| crystal | symmetry | theory | result |
|---|---|---|---|
| Al2 B1 Gd1 Os2 | P4/mmm | r2SCAN | magnitude of the Gd spin magnetic moment with spin-orbit coupling 7.00 μ_B; total spin magnetization with SOC 7.12 μB per formula unit |
| USnBr6 | P-1 | r2SCAN+rVV10 | magnitude of the U spin magnetic moment with spin-orbit coupling 1.84 μ_B |
| Cu2 Mn1 Pt1 | I4/mmm | r2SCAN | magnitude of the Mn spin magnetic moment with spin-orbit coupling 3.96 μ_B; magnitude of the Pt spin magnetic moment with spin-orbit coupling 0.18 μ_B; total spin magnetization with SOC 4.31 μB per formula unit |
| Fr2CuCr4O14·2H2O | P-1 | r2SCAN+U | magnitude of the Cu spin magnetic moment with spin-orbit coupling 0.75 μ_B; total spin magnetization with SOC 1.00 μB per formula unit |
| Na2UZr2S6 | C2/m | r2SCAN | magnitude of the U spin magnetic moment with spin-orbit coupling 2.13 μ_B; magnitude of the Zr spin magnetic moment with spin-orbit coupling 0.26 μ_B; total spin magnetization with SOC 3.57 μB per formula unit |
| Ga5 Hf1 Mn1 | P4/mmm | r2SCAN | magnitude of the Mn spin magnetic moment with spin-orbit coupling 2.55 μ_B |
| Cu1 I6 Rb2 V1 | C2 | r2SCAN+U+rVV10 | magnitude of the V spin magnetic moment with spin-orbit coupling 2.09 μ_B; total spin magnetization with SOC 2.02 μB per formula unit |
| F6 Pu1 Rb1 V1 | Imma | r2SCAN+U | magnitude of the Pu spin magnetic moment with spin-orbit coupling 4.28 μ_B; magnitude of the V spin magnetic moment with spin-orbit coupling 2.23 μ_B |
| Be1 Ce1 N3 Pu1 | P2_1/m | r2SCAN | magnitude of the Ce spin magnetic moment with spin-orbit coupling 0.64 μ_B; magnitude of the Pu spin magnetic moment with spin-orbit coupling 3.59 μ_B; total spin magnetization with SOC 4.79 μB per formula unit |
| Hf1 Na2 Pa1 Te4 | P2/m | r2SCAN+rVV10 | magnitude of the Pa spin magnetic moment with spin-orbit coupling 1.22 μ_B; magnitude of the Hf spin magnetic moment with spin-orbit coupling 0.36 μ_B; total spin magnetization with SOC 2.28 μB per formula unit |
| Bi1 Ga1 Mn1 O5 | Pbam | r2SCAN+U | magnitude of the Mn spin magnetic moment with spin-orbit coupling 2.59 μ_B |
| MnPd5Au6 | Cmmm | r2SCAN | magnitude of the Mn spin magnetic moment with spin-orbit coupling 4.32 μ_B; total spin magnetization with SOC 4.90 μB per formula unit |